DFT results

| crystal | symmetry | case | functional | result |
|---|---|---|---|---|
| CuLaBaSeS₂ | Cmcm, no. 63 | - | r2SCAN + SOC | S_undoped(900 K) -586 μV K⁻¹ |
| Pt₂Co₂O₇ | Fd-3m, no. 227 | temp. 600 K | r2SCAN+U | median phonon MFP for thermal transport 15 nm; median heat-carrier speed 3.2 km s⁻¹; κ-weighted median phonon relaxation time 4.3 ps |
| MoInMgO₄ | Imma, no. 74 | - | r2SCAN+U and HSE06 | wavenumber of the highest-lying longitudinal polar phonon 654 1/cm |
| SrScO(AsO4) | C2/c | - | r²SCAN | per-axis rms displacement of Sr atoms from equilibrium at 298 K 0.106 Å; per-axis rms displacement of Sc atoms from equilibrium at 298 K 0.077 Å; per-axis rms displacement of As atoms from equilibrium at 298 K 0.069 Å; per-axis rms displacement of O atoms from equilibrium at 298 K 0.097 Å |